First-principles data

Formula & Symmetry & System & Functional & Remark & Result \\
\hline
Mg3SSe2 & Immm & +2% biaxial strain in the (001) plane & HSE & - & calculated direct gap E$_{g}$,dir 2.978 eV \\
MnFe$_{3}$ & Pm$\bar{3}$m & - & PET-OMAD-S (machine-learned potential) & - & VRH shear modulus G 178.9 GPa; VRH-averaged elastic modulus E 444.9 GPa; maximum zone-centre vibrational frequency of the computational cell 215.1 cm⁻¹; alloy formation energy referenced to the Fm$\bar{3}$m phases of iron and manganese -29.29 meV per atom; Hill-averaged Poisson ratio 0.243; longitudinal acoustic velocity (polycrystalline average) 7.541 km s⁻¹ \\
Ta$_{2}$RhPd & P4/mmm & - & r²SCAN & - & ρλ perpendicular to the c-axis 6.951 10⁻¹⁶ Ω m²; out-of-plane (c-axis) ρλ product 8.043 10⁻¹⁶ Ω m² \\
Mn$_{2}$Ge & P6$_{3}$/mmc & +0.5% isotropic strain within the (0001) plane & WC & - & net magnetic moment μ 1.78 μB per atom \\
Hf3As4 & I-43d & - & PET-OMAD-S (machine-learned potential) & - & E$_{form}$ -0.86 eV per atom \\
CdBe4S2Se3 & Imm2 & -3% uniaxial strain along [010] & SCAN+rVV10 & - & volume 17.5 Å3/atom \\
BaSrGa$_{2}$Si$_{2}$ & Pmm2 & - & DFT-LDA & - & calculated bandgap energy 0.00 eV \\
Rb$_{2}$SnTeO$_{6}$ & R3 & at the lattice parameters of K$_{2}$SnTeO$_{6}$ & GGA-PBEsol & - & calculated direct gap E$_{g}$,dir 2.889 eV \\
Mo$_{3}$S$_{2}$SeTe$_{3}$ & Cm & 2 GPa & r2SCAN+D3(BJ) & - & volume 21.1 Å3/atom \\
CoO & Cmc21 & - & HSE & doubtful: it relaxed to a cell whose proportions differ from the given one's by over 8% & calculated bandgap energy 2.16 eV \\
CdSnGeZnS$_{4}$ & Pm & - & GGA-PBEsol & - & harmonic mean of the directional hole effective masses 0.718 m0; VRH shear modulus G 13.52 GPa; VRH-averaged elastic modulus E 35.27 GPa; Hill-averaged Poisson ratio 0.304; longitudinal acoustic velocity (polycrystalline average) 3.225 km s⁻¹ \\
Cu$_{3}$Ni$_{2}$ & C2/m & at the lattice parameters of Mo$_{3}$Ni$_{2}$ & rev-vdW-DF2 & - & mean density of states in a window of roughly ±0.2 eV centred on E$_{F}$ 1.103 states/eV per atom \\